With one-shot HSE06 on r2SCAN+rVV10 orbitals and geometries, we obtain for an unsupported (110) slab of rutile GeO2 (space group P42/mnm) containing 6 cation layers (unpassivated slab, 2×1 in-plane supercell, 2 Sc in place of Ge and 1 missing O per 36 Å², dopants in the second cation plane) (remark: not checked against measurements) a solution energy (taking up bixbyite Sc2O3 and giving off rutile GeO2) of 1.119 eV per Sc.

With LDA on r2SCAN+rVV10 geometries, we obtain for an m-ZrO2 (001) slab in vacuum (P21/c, 6 cation layers) (2 × 1 lateral supercell, no passivation, Sc_Zr ×2 and V_O ×1 per 54 Å² cell, dopants in the outermost cation plane) (remark: not checked against measurements) a ΔE_sol for host + bixbyite Sc2O3 → Sc-doped host + monoclinic ZrO2 of -0.100 eV per Sc and a vacuum-level offset of the doped film minus that of the undoped film (dopant-side face relative to the opposite face) of -0.68 eV.

Calculations on a polar o-phase (Pca21) Hf0.5Zr0.5O2 (001) film with 6 layers of metal ions and vacuum on both sides (P ∥ c, Hf/Zr layer-ordered, 1×2 supercell, passivated by 2 OH⁻ on the +P face and 2 H⁺ on the −P face, 2 Sc_Hf + 1 V_O per 53 Å², dopants in the central layers) with one-shot HSE06 on r2SCAN+rVV10 orbitals and geometries (remark: not checked against measurements; includes a rearrangement of a face) yield a ΔE_sol for host + bixbyite Sc2O3 → Sc-doped host + monoclinic HfO2 of 0.100 eV per Sc.